Computed values

formula & space group & system & theory & result \\
\hline
MoAs$_{2}$ & C2/m, no. 12 & -1.6% biaxial strain in the (001) plane & SCAN+rVV10 & density of states within about 0.2 eV of the Fermi level 0.267 states/eV per atom \\
AlNb & P2$_{1}$3, no. 198 & - & WC & density of states within about 0.2 eV of the Fermi level 0.849 states/eV per atom \\
In$_{3}$ZnBa & I4mm, no. 107 & - & DFT-PBEsol & density of states within about 0.2 eV of the Fermi level 0.360 states/eV per atom; Drude plasma energy (mean over directions) 5.058 eV; Drude plasma energy (in the basal plane) 5.434 eV; resistivity times mean free path, ρλ (mean over directions) 16.82 10⁻¹⁶ Ω m²; resistivity times mean free path, ρλ (in the basal plane) 14.92 10⁻¹⁶ Ω m² \\
HgAg$_{2}$SbTe$_{4}$ & I-42m, no. 121 & - & r²SCAN+SOC & density of states within about 0.2 eV of the Fermi level 0.437 states/eV per atom \\